Computed values

Fe2P-type CoNiP, (11$\bar{2}$1) surface
functional: BEEF-vdW, on RPBE's structures
adsorption energy of N by BEEF-vdW: -0.30 eV
adsorption energy of O by BEEF-vdW: -0.14 eV
adsorption energy of N less that of O by BEEF-vdW: -0.16 eV